Calculated properties

An In atom (bonded to 6 O; 3.20 Å from the defect) at interstitial H (charge +1; as a hydroxyl; nearest metals In at 2.6 Å, In at 2.6 Å, In at 2.6 Å, In at 2.7 Å and In at 2.8 Å) in amorphous-phase In2O3 was studied in r²SCAN (remark: not checked against measurements; a learned potential made the glass; without the cell's charged background, about 0.2 eV higher per unit of positive charge; with the core hole its sign may differ), where its In 1s binding energy shift without final-state effects, relative to the In average in the defect-free film equals 0.42 eV and its In 1s binding energy shift in the initial-state approximation, relative to the same atom without the defect equals 0.10 eV.
Within r²SCAN, an In atom (bonded to 6 O; 3.48 Å from the defect) at an O vacancy (charge 0; the missing O was bonded to 1 In and 2 Zn; nearest metals Zn at 1.7 Å, In at 1.8 Å, Zn at 2.4 Å, In at 3.5 Å and In at 3.5 Å) in amorphous indium zinc oxide with an atomic In:Zn ratio of 2:1 (remark: not checked against measurements; a learned potential made the glass; includes a lasting rearrangement of the glass; with the core hole its sign may differ) is found to have an In 1s binding energy shift without final-state effects, relative to the In average in the defect-free film of 0.32 eV and an In 1s binding energy shift in the initial-state approximation, relative to the same atom without the defect of 0.17 eV.
An In atom (bonded to 6 O; to 5 O without the defect; 3.08 Å from the defect) at interstitial H (charge -1; as a hydroxyl; nearest metals Zn at 2.2 Å, Zn at 2.4 Å, Zn at 2.5 Å, In at 3.0 Å and In at 3.1 Å) in amorphous InGaZnO_x (In/Ga/Zn molar ratio 3/2/1) was studied in r²SCAN (remark: not checked against measurements; a learned potential made the glass; the structure isn't a minimum in HSE06; it may ionize in a larger cell; metals trap two of the electrons, and in HSE06 such forms are almost never as stable as charge +1; without the cell's charged background, about 0.2 eV higher per unit of positive charge; with the core hole its sign may differ), where its In 1s binding energy shift without final-state effects, relative to the In average in the defect-free film equals -0.13 eV and its In 1s binding energy shift in the initial-state approximation, relative to the same atom without the defect equals -0.08 eV.
Within r²SCAN, an In atom (bonded to 5 O; 3.99 Å from the defect) at an O vacancy (charge 0; the missing O was bonded to 4 In; nearest metals In at 2.0 Å, In at 2.1 Å, In at 2.5 Å, In at 2.7 Å and Ga at 3.4 Å) in amorphous InGaZnO_x (In/Ga/Zn molar ratio 4/1/1) (remark: not checked against measurements; a learned potential made the glass; with the core hole its sign may differ) is found to have an In 1s binding energy shift without final-state effects, relative to the In average in the defect-free film of 0.14 eV and an In 1s binding energy shift in the initial-state approximation, relative to the same atom without the defect of 0.08 eV.